{"compound": "orthorhombic TlCuO₂", "space_group": "Cmcm", "method": "r2SCAN+rVV10", "formation energy from the elements [eV/atom]": -0.68}
{"compound": "triclinic Ag₂HgGeSe₂S₂", "space_group": "P1", "system": "non-spin-polarized", "method": "r2SCAN meta-GGA", "cell volume per atom [Å^3/atom]": 24.5}
{"compound": "monoclinic Al₃Mo₈N₁₆", "space_group": "P2/m", "method": "r2SCAN meta-GGA", "compression modulus [GPa]": 200}
{"compound": "rhombohedral Lu₃YO₆", "space_group": "R3", "method": "r2SCAN meta-GGA", "formation energy from the elements [eV/atom]": -3.82}